Computed values

Formula  System  Theory  Remark  Cl 2p3/2 binding energy shift relative to Cl bonded to Si in gas-phase SiCl4 [eV]
fluorinated monoclinic HfO2(001) surface with 7.6 bridging F atoms per nm²  Cl atom (bonded to Hf of the surface) of reacted SiCl4 (split into Cl3Si (on Hf and O) and Cl (on Hf)), surface concentration Γ = 0.95 nm⁻²  HSE06 ΔSCF on r²SCAN+rVV10 geometries  not checked against measurements; one of several forms of this termination; the surface is metastable, as it has a lower form; other products may be lower  -3.04